DFT results

| Compound | Symmetry | System | Theory | Remark | Vacuum work function [eV] |
|---|---|---|---|---|---|
| Cu4Zn4Al | I4/mmm | (110) surface, 11.0 Å film | hybrid DFT (HSE06) | doubtful | 4.27 |
| (11-20)-oriented rhombohedral GaPt6Ba2As surface | R-3m | 10.0 Å slab | DFT (PBEsol) | - | 4.38 |
| (11-20)-oriented rhombohedral NiRhSi4 surface | R-3m | 5.8 Å slab | DFT (r2SCAN) | - | 4.89 |
| Ga2Ag2MgSr | - | (10-10) film, thickness ≈ 12 Å, Zn substituted for the outermost Ag | DFT (PBEsol) | - | 4.14 |